Calculated properties

Crystal; System; Theory; Remark; Result
amorphous HfO2 with 6.7 OH per 100 Å² of surface; "reaction O-H* + HfCl4 → O-HfCl3* + HCl at a full inhibitor layer of bis(dimethylamino)dimethylsilane (bound by SiMe2(NMe2)2 + H* → SiC4H12N* + C2H7N; 1.7 per nm²), surface cell area 1.19 nm²"; r2SCAN+rVV10; one patch of a glass that a learned potential made; "Bader charge of the reacting H atom at the transition state 0.43 e; Bader charge of the reacting Hf atom at the transition state 2.58 e; Bader charge of the reacting Cl atom at the transition state -0.50 e"
amorphous SiO2 with 4.1 OH per nm²; "reaction O-H* + Hf(OtBu)4 → O-Hf(OtBu)3* + tBuOH (Hf(OtBu)4 = tetrakis(tert-butoxo)hafnium) at a full inhibitor layer of acetic acid (bound by AcOH + OH* → C2H3O2* + H2O; 3.4 per nm²), less one molecule per cell,, 1.45 nm² cell"; r2SCAN+rVV10; "an unconfirmed saddle; one patch of a glass that a learned potential made; the slab has a lower form"; "Bader charge of the reacting H atom at the transition state 0.64 e; Bader charge of the reacting Hf atom at the transition state 2.71 e"